{"compound": "rhombohedral HgMgS2", "space_group": "R3m", "method": "r2SCAN with spin–orbit coupling", "remark": "The undoped crystal's own electrons and holes change the coefficient by 10 μV/K or more up to 10¹⁸ per cm³ at 900 K, and the second set's often at heavier doping and lower temperature too. Those values hang on the gap, and on giving electrons and holes the same relaxation time. r2SCAN usually makes a gap too narrow. HSE06 gives these bands a gap of 1.68 eV", "undoped Seebeck coefficient (a, 600 K) [μV/K]": -578, "undoped Seebeck coefficient (a, 900 K) [μV/K]": -368, "undoped Seebeck coefficient (c, 600 K) [μV/K]": -913, "undoped Seebeck coefficient (c, 900 K) [μV/K]": -624}
{"compound": "monoclinic Ag2HgS2Se2Sn", "space_group": "C2", "method": "r2SCAN with spin–orbit coupling", "remark": "The undoped crystal's own electrons and holes change the coefficient by 10 μV/K or more up to 10¹⁸ per cm³ at 300 K, up to 10¹⁹ at 600 K and up to 10²⁰ at 900 K, and the second set's often at heavier doping and lower temperature too. Those values, of which some even have their sign reversed, hang on the gap, and on giving electrons and holes the same relaxation time. r2SCAN usually makes a gap too narrow. HSE06 gives these bands a gap of 0.74 eV", "undoped Seebeck coefficient (best conducting, 300 K) [μV/K]": -286, "undoped Seebeck coefficient (best conducting, 600 K) [μV/K]": -135, "undoped Seebeck coefficient (best conducting, 900 K) [μV/K]": -92, "undoped Seebeck coefficient (second, 300 K) [μV/K]": -275, "undoped Seebeck coefficient (second, 600 K) [μV/K]": -130, "undoped Seebeck coefficient (second, 900 K) [μV/K]": -90}
{"compound": "tetragonal Bi2Pd4Sb2Zr3", "space_group": "I-42m", "method": "HSE06 with spin–orbit coupling", "undoped Seebeck coefficient (600 K) [μV/K]": -101, "undoped Seebeck coefficient (900 K) [μV/K]": -103}
{"compound": "tetragonal Hf2PdRuSb2", "space_group": "I-42d", "method": "HSE06 with spin–orbit coupling", "undoped Seebeck coefficient (a, 600 K) [μV/K]": 80, "undoped Seebeck coefficient (a, 900 K) [μV/K]": 58, "undoped Seebeck coefficient (c, 600 K) [μV/K]": 424, "undoped Seebeck coefficient (c, 900 K) [μV/K]": 313}